Simulation summary

RPBE predicts that C (Fd-3m) (in tension along [110], other stresses relaxed) has a true tensile stress (at 1% tensile strain) of 10.7 GPa, a true tensile stress (at 2.5% tensile strain) of 25.4 GPa, a true tensile stress (at 5% tensile strain) of 46.8 GPa, a true tensile stress (at 7.5% tensile strain) of 64.6 GPa, a true tensile stress (at 10% tensile strain) of 78.9 GPa and a true tensile stress (at 12.5% tensile strain) of 90.2 GPa. GGA-PBEsol predicts that Si (Fd-3m) (in tension along [210], other stresses relaxed) has a true tensile stress (at 15% tensile strain) of 16.5 GPa, a true tensile stress (at 17.5% tensile strain) of 17.5 GPa, a true tensile stress (at 20% tensile strain) of 17.3 GPa and a true tensile stress (at 22.5% tensile strain) of 16.6 GPa. RPBE predicts that Ni (Fm-3m) (in tension along [110], other stresses relaxed) has a true tensile stress (at 10% tensile strain) of 9.02 GPa and a true tensile stress (at 12.5% tensile strain) of 7.67 GPa. r²SCAN gives an ordered alloy with Be on 1 of 8 Al sites in AlN (P63mc) (wurtzite structure, neutral Al7BeN8 cell of symmetry P3m1, in tension along [0001], other stresses relaxed) a true tensile stress (at 1% tensile strain) of 1.99 GPa, a true tensile stress (at 2.5% tensile strain) of 5.26 GPa, a true tensile stress (at 5% tensile strain) of 12.8 GPa, a true tensile stress (at 7.5% tensile strain) of 21.6 GPa, a true tensile stress (at 8.8% tensile strain) of 25.7 GPa and a true tensile stress (at 10% tensile strain) of 29.5 GPa. RPBE gives Al2O3 (R-3c) (corundum-type structure, in tension along [10-11], other stresses relaxed) a true tensile stress (at 15% tensile strain) of 23.2 GPa. GGA-PBEsol predicts that Ru (P63/mmc) (in tension along [0001], other stresses relaxed) has a true tensile stress (at 1% tensile strain) of 5.96 GPa, a true tensile stress (at 2.5% tensile strain) of 14.3 GPa and a true tensile stress (at 5% tensile strain) of 26.7 GPa. RPBE predicts that the cadmium telluride CdTe (F-43m) (in tension along [110], other stresses relaxed) has a true tensile stress (at 15% tensile strain) of 3.76 GPa, a true tensile stress (at 17.5% tensile strain) of 4.05 GPa, a true tensile stress (at 20% tensile strain) of 4.27 GPa, a true tensile stress (at 22.5% tensile strain) of 4.42 GPa, a true tensile stress (at 25% tensile strain) of 4.50 GPa and a true tensile stress (at 27.5% tensile strain) of 4.53 GPa. RPBE gives the niobium nitride NbN (Fm-3m) (in tension along [100], other stresses relaxed) (remark: in r2SCAN the structure is unstable, or nearly so, even before it's strained) a true tensile stress (at 1% tensile strain) of 5.40 GPa, a true tensile stress (at 2.5% tensile strain) of 11.8 GPa, a true tensile stress (at 5% tensile strain) of 19.1 GPa, a true tensile stress (at 7.5% tensile strain) of 22.9 GPa, a true tensile stress (at 10% tensile strain) of 25.0 GPa and a true tensile stress (at 12.5% tensile strain) of 25.3 GPa. GGA-PBEsol gives the titanium silicide TiSi2 (Fddd) (C54 structure, axes b < a < c, in tension along [100], other stresses relaxed) a true tensile stress (at 13.2% tensile strain) of 24.0 GPa and a true tensile stress (at 15% tensile strain) of 23.3 GPa. RPBE gives the gallium oxide Ga2O3 (C2/m) (β-gallia-type structure, axes b < c < a, β = 104°, in tension along [010], other stresses relaxed) a true tensile stress (at 1% tensile strain) of 2.24 GPa, a true tensile stress (at 2.5% tensile strain) of 5.31 GPa, a true tensile stress (at 5% tensile strain) of 9.66 GPa and a true tensile stress (at 7.5% tensile strain) of 13.1 GPa. RPBE predicts that Ta (Im-3m) (under a constant hydrostatic pressure of 4 GPa, in tension along [111], other stresses relaxed, stress and strain counted from the hydrostatic state) has a true tensile stress (at 10% tensile strain) of 12.6 GPa, a true tensile stress (at 12.5% tensile strain) of 14.5 GPa, a true tensile stress (at 15% tensile strain) of 17.1 GPa, a true tensile stress (at 17.5% tensile strain) of 19.5 GPa and a true tensile stress (at 20% tensile strain) of 21.9 GPa. RPBE gives the indium phosphide InP (F-43m) (in tension along [210], other stresses relaxed) a true tensile stress (at 30% tensile strain) of 10.7 GPa. GGA-PBEsol predicts that an ordered alloy with Pb on 1 of 16 Ge sites in Ge (Fd-3m) (neutral Ge15Pb cell of symmetry F-43m, in tension along [111], other stresses relaxed) has a true tensile stress (at 1% tensile strain) of 1.03 GPa, a true tensile stress (at 2.5% tensile strain) of 2.76 GPa, a true tensile stress (at 5% tensile strain) of 5.30 GPa, a true tensile stress (at 7.5% tensile strain) of 7.76 GPa, a true tensile stress (at 10% tensile strain) of 9.40 GPa and a true tensile stress (at 12.5% tensile strain) of 10.6 GPa. r²SCAN gives the gallium arsenide GaAs (F-43m) (under a constant hydrostatic pressure of 4 GPa, in tension along [100], other stresses relaxed, stress and strain counted from the hydrostatic state) a true tensile stress (at 1% tensile strain) of 0.93 GPa, a true tensile stress (at 2.5% tensile strain) of 2.36 GPa, a true tensile stress (at 5% tensile strain) of 4.86 GPa, a true tensile stress (at 7.5% tensile strain) of 7.49 GPa, a true tensile stress (at 10% tensile strain) of 10.1 GPa and a true tensile stress (at 12.5% tensile strain) of 12.8 GPa. GGA-PBEsol gives Ir (Fm-3m) (in tension along [211], other stresses relaxed) (remark: past the first instability in r2SCAN) a true tensile stress (at 7.5% tensile strain) of 34.2 GPa, a true tensile stress (at 10% tensile strain) of 40.2 GPa, a true tensile stress (at 12.5% tensile strain) of 42.8 GPa, a true tensile stress (at 15% tensile strain) of 42.2 GPa and a true tensile stress (at 17.5% tensile strain) of 40.0 GPa. GGA-PBEsol predicts that the cobalt silicide CoSi2 (Fm-3m) (fluorite-type structure, under a constant hydrostatic pressure of 4 GPa, in tension along [100], other stresses relaxed, stress and strain counted from the hydrostatic state) has a true tensile stress (at 1% tensile strain) of 1.44 GPa, a true tensile stress (at 2.5% tensile strain) of 3.38 GPa, a true tensile stress (at 5% tensile strain) of 6.29 GPa, a true tensile stress (at 7.5% tensile strain) of 9.10 GPa, a true tensile stress (at 10% tensile strain) of 11.7 GPa and a true tensile stress (at 12.5% tensile strain) of 14.1 GPa.